B1WC run on Sc2In3AlN6 [C2/m] finished: calculated VBM–CBM gap = 2.9 eV
SOGGA run on ordered In1.5Ga0.5S1.5Se1.5 [R3] finished: V/N = 22 Å^3/atom
rVV10 run on Ca2Al2Se5 [P-3m1], ε_biax = +0.5% in the (0001) plane (remark: without LO-TO splitting) finished: highest-frequency Γ mode without LO–TO splitting = 442 cm^-1
PBEsol run on MgIn2HfO6 [R3], uniaxial [11-20] strain of -4.5%, laterally clamped finished: calculated minimum direct band gap = 2.736 eV
PBEsol run on CuAl3As2Se2 [P-4m2] finished: stiffness matrix element C13 = 57.31 GPa, stiffness matrix element C33 = 100.6 GPa, stiffness matrix element C44 = 43.02 GPa, ν_VRH = 0.300, polycrystalline longitudinal sound velocity = 5.248 km/s, transverse elastic wave velocity in the polycrystal = 2.803 km/s
PBEsol run on SrAg2Sn2 [I4/mmm] finished: density of states N(E) averaged over approximately EF ± 0.2 eV = 0.329 states/eV per atom, Drude plasma energy ħω_p averaged over directions = 5.467 eV, in-plane Drude plasma frequency = 4.856 eV, unscreened plasma frequency along c = 6.519 eV, ρ × λ (directional average) = 15.92 10⁻¹⁶ Ω m², ab-plane ρ × λ = 19.21 10⁻¹⁶ Ω m²
r2SCAN+D3(BJ)+SOC run on RbZnAlBr6 [P312] finished: electron effective mass m* = 0.39 m0
Stillinger-Weber (force field) run on Cd3HgSTe3 [P3m1] finished: K0 = 47 GPa
SCAN+rVV10 run on Ag, ε_biax = -1.5% in the (111) plane finished: density of states N(E) averaged over approximately EF ± 0.2 eV = 0.254 states/eV per atom, average Fermi velocity = 14.75 10⁵ m/s, Drude plasma energy ħω_p averaged over directions = 9.347 eV, in-plane Drude plasma frequency = 9.379 eV, unscreened plasma frequency along c = 9.282 eV, ρ × λ (directional average) = 8.452 10⁻¹⁶ Ω m² [observed: unstrained Ag (Fm-3m): plasma energy = 9.2 eV (Drude plasma energy), plasma energy = 9.01 eV, plasma energy = 9.1 eV (Drude model parameter)]
r2SCAN run on LiSnAs [R-3m], -1% biaxial strain in the (10-10) plane (remark: without LO-TO splitting) finished: highest-frequency Γ mode without LO–TO splitting = 342 cm^-1
rVV10 run on MoTlOCl4 [C2], ε_biax = -0.75% in the (100) plane (remark: without LO-TO splitting) finished: highest-frequency Γ mode without LO–TO splitting = 825 cm^-1
PBEsol run on Zn2Sc3InO8 [R-3m], at the lattice parameters of Zn2Al3InO8 finished: static dielectric constant κ = 12
PET-MAD-S 1.6 (machine-learned potential) run on HfGe [Pnma] finished: wavenumber of the lowest-lying optical phonon at the Brillouin zone centre (negative if imaginary) = 75.75 cm^-1
r2SCAN run on ordered Mg0.8Hg0.2Te [R3m] finished: V/N = 34 Å^3/atom
r2SCAN run on BaLaAuS3 [Cmcm] finished: hole effective mass (harmonic mean over directions) = 0.646 m0
PBEsol run on W2TaAl [P42/mmc] (remark: doubtful) finished: density of states N(E) averaged over approximately EF ± 0.2 eV = 0.406 states/eV per atom
HSE06 run on Ti4O [Pm-3m] finished: V/N = 14 Å^3/atom
HSE06 run on BaMg2AgIn [I4mm] finished: density of states N(E) averaged over approximately EF ± 0.2 eV = 0.704 states/eV per atom
WC run on La3YSb4 [Cmmm] finished: density of states N(E) averaged over approximately EF ± 0.2 eV = 0.137 states/eV per atom
HSE06 run on MgSF [C2/m] finished: calculated minimum direct band gap = 1.457 eV
WC run on lonsdaleite-type Sn (remark: without LO-TO splitting) finished: highest-frequency Γ mode without LO–TO splitting = 194 cm^-1 [observed: Sn (β-Sn, I41/amd): highest zone-centre phonon = 126.6 cm⁻¹ (Γ5 mode, zero-pressure value of fit to pressure data, Raman spectroscopy)]
PBEsol run on M-type LuTaO4 [C2/c], uniaxial [001] strain of -1.5%, laterally clamped (remark: without LO-TO splitting) finished: highest-frequency Γ mode without LO–TO splitting = 820 cm^-1
r2SCAN run on HfGeO4 [Cmmm], ε_biax = +2% in the (001) plane finished: wavenumber of the lowest-lying optical phonon at the Brillouin zone centre (negative if imaginary) = 149.6 cm^-1
rVV10 run on GeSe2O8 [C2/m] finished: formation energy from the elements = -0.7 eV atom⁻¹